First-principles data

1. CsMnMo2O8 (C2/m): r2SCAN+U principal EFG component V_zz at the Cs site -5.34 ×10²¹ V/m², η_Q(Cs) 0.54, Cs quadrupolar coupling magnitude 0.442 MHz, position of the highest-frequency peak in the cesium NQR spectrum 0.092 MHz, principal EFG component V_zz at the Mn site -4.58 ×10²¹ V/m², η_Q(Mn) 0.08
2. Y3Pd4In2 (C2/m): r2SCAN meta-GGA real part of the relative permittivity at 633 nm -4.6, imaginary part of the relative permittivity at 633 nm 11